## amorphous-phase Ga2O3, Ga atom (neighbours O at 1.89, 1.89, 1.90, 1.93 and 1.95 Å; nearest metal Ga at 2.84 Å; 5.24 Å from the defect) at interstitial H (charge 0; as a hydroxyl; nearest metals Ga at 2.1 Å, Ga at 2.5 Å, Ga at 2.6 Å, Ga at 3.0 Å and Ga at 3.0 Å)
HSE06 on r2SCAN geometries results
remark: not checked against measurements; a learned potential made the glass; it may ionize in a larger cell; this method's Ga and In couplings were 30 to 70% too small in two measured radicals; the isotropic part lacks core polarization; this form is never the stable one in HSE06
A_iso(⁶⁹Ga): 76.9 MHz
⁶⁹Ga principal hyperfine coupling (smallest in magnitude): 75.7 MHz
intermediate-magnitude ⁶⁹Ga A-tensor principal component: 75.7 MHz
largest-magnitude principal value of the ⁶⁹Ga hyperfine tensor: 79.3 MHz